DFT results

## MnKRb2O3 (space group C2/m, #12)
PBE+U results
formation energy per atom: -1.7 eV per atom

## Sr2RuHfO6 (space group P4/mmm)
TPSS results
remark: doubtful: it includes the strain energy of another functional's geometry
formation energy per atom: -2.6 eV per atom

## B2AsSb (space group R3m, #160)
DFT (PBEsol) results
formation energy per atom: 0.2 eV per atom

## AlGa2As3 (space group Cm, #8), Cm order with 44% unlike pairs
PW91 results
remark: doubtful: it includes the strain energy of another functional's geometry
formation energy per atom: -0.4 eV per atom

## PtNbSe2Te2 (space group P2/m, #10)
rev-vdW-DF2 results
formation energy per atom: -0.4 eV per atom

## GeScSbSe4 (space group I-4m2)
rev-vdW-DF2 results
formation energy per atom: -0.7 eV per atom

## V5La4Er (space group P4/mmm, #123)
DFT (PBE) results
formation energy per atom: 0.4 eV per atom

## PbZnPAs (space group P3m1, #156)
DFT (PBEsol) results
formation energy per atom: 0.1 eV per atom

## cinnabar-type mercuric telluride
PET-OMat-S (machine-learned potential) results
formation energy per atom: -0.1 eV per atom
experiment: HgTe (F-43m): formation enthalpy = -33.9 kJ/mol (298 K)

## RbBH8O7 (space group P-1)
r2SCAN+D3(BJ) results
remark: doubtful: it includes the strain energy of another functional's geometry
formation energy per atom: -1.3 eV per atom

## K4LiAlF8 (space group C2/m)
DFT (LDA) results
remark: doubtful: it includes the strain energy of another functional's geometry
formation energy per atom: -3.3 eV per atom

## RuMoWB2 (space group Cmmm, #65)
DFT (PBEsol) results
formation energy per atom: -0.3 eV per atom